formula  space group  system  theory  remark  result
interstitial Ag near the interface of amorphous Al2O3 on amorphous InGa3Zn2O8  -  1.5 Å into the amorphous InGa3Zn2O8 from interface 2, bonded to 4 O at charge +3, bonded to 3 O + 1 Zn at charge +1  HSE  one site in one model  net magnetic moment (spin only) in charge state +1 0.00 μB; nearest-neighbor distance of the Ag atom, to O, charge state +1 2.328 Å; IAO charge of the Ag atom, charge state +1 0.80 e
TiAl  P4/mmm  free-standing 1.01 nm diameter [100] nanowire, indices of the four-atom cell, 20 atoms per repeat, as Al10Ti10  RPBE on rescaled r²SCAN geometries  -  density of states at the Fermi level 1.04 states/(eV atom)
wurtzite ZnO  P63mc  Ag on Zn's site next to a vacancy of O, net spin 1 μB at charge 0 and 0 μB at charge -1  HSE06 + one-dimensional multiphonon theory  one charge is never the lowest (negative U); near or past the s-wave limit, so it only shows fast capture; such values missed their lab check badly, and real capture can be far faster  σn (direct multiphonon, 300 K, q = 0) 2e-13 cm²; σn (direct multiphonon, 150 K, q = 0) 3.1e-13 cm²; σn (direct multiphonon, 450 K, q = 0) 1.5e-13 cm²; electron trapping coefficient at room temperature via direct multiphonon emission, trap charge state 0 prior to capture 4.7e-06 cm³/s; local Arrhenius activation energy of the electron-capture cross-section σn at about 300 K, trap charge 0 before capture -0.02 eV
orthorhombic Hf0.5Zr0.5O2 between W(001) electrodes with 6.0 more O per nm²  -  added Si atom (bonded to 4 O at 1.60 to 1.70 Å; 3.5 Å into the orthorhombic Hf0.5Zr0.5O2 from the electrode's outer plane that the polarization points towards) at Si on Zr's site (3.5 Å into the orthorhombic Hf0.5Zr0.5O2 from the electrode's outer plane that the polarization points towards) in a stack  r²SCAN  one small model of the interface; the stack has a lower, rebuilt form; atoms move off their sites  net atomic charge of Si from Bader analysis of the ground state 3.30 e; number of screening electrons drawn onto the core-hole atom in states within roughly 1 eV of the Fermi energy 0.06
reaction Ru(C2H5)Cp(CO)2* → Ru(CH3CH)Cp(CO)2* + H* on Ru(10-15) precovered with 11.8 H per nm²  -  1.69 nm² surface supercell  harmonic transition-state theory on r²SCAN+rVV10//rev-vdW-DF2  the same calculation in rev-vdW-DF2 missed its lab check on clean surfaces' barriers; may be too fast, as any rise to the separated fragments isn't counted  200 °C forward rate constant, log10(k/s⁻¹) 13.0; 300 °C forward rate constant, log10(k/s⁻¹) 13.1; 400 °C forward rate constant, log10(k/s⁻¹) 13.1; log10 γ (reaction probability per gas-phase collision with the surface, no blocking by the layer, 300 °C) 0.0
gaseous Zn(EtCp)2  -  name: bis(ethylcyclopentadienyl)zinc  binary-encounter-Bethe (BEB) theory on G0W0 levels//ωB97X-D3(BJ)  not checked against measurements  ionization rate constant Kiz for Maxwellian electrons at Te = 2 eV 1.7e-15 m³/s; ionization rate constant Kiz for Maxwellian electrons at Te = 3 eV 1.1e-14 m³/s; ionization rate constant Kiz for Maxwellian electrons at Te = 5 eV 6e-14 m³/s; ionization rate constant Kiz for Maxwellian electrons at Te = 10 eV 2.8e-13 m³/s
reaction MoCp2Cl2* → Mo(cyclo[CCHCHCHCH])CpCl2* + H* on Mo(110) precovered with 5.7 CH3 per nm²  -  1.75 nm² surface supercell  harmonic transition-state theory on optB88-vdW//rev-vdW-DF2  the same calculation in rev-vdW-DF2 missed its lab check on clean surfaces' barriers; an adsorbed state may be short-lived; may be too fast, as any rise to the separated fragments isn't counted  200 °C forward rate constant, log10(k/s⁻¹) 11.3; 300 °C forward rate constant, log10(k/s⁻¹) 11.7; 400 °C forward rate constant, log10(k/s⁻¹) 11.9
monoclinic hafnium dioxide  -  tungsten–strontium complex (W_Hf–Sr_Hf), charge -2, spin 1, about C1 symmetry, nucleus: Hf with 7 O at 1.95 to 2.35 Å, 3.43 Å from the atom with the most spin  DD-PBE0 on HSE06 geometries  hardly checked against measurements for such a metal; the isotropic part lacks core polarization  isotropic hyperfine coupling constant of ¹⁷⁷Hf 4.57 MHz; axial part (A∥ − A_iso)/2 of the ¹⁷⁷Hf hyperfine tensor 0.48 MHz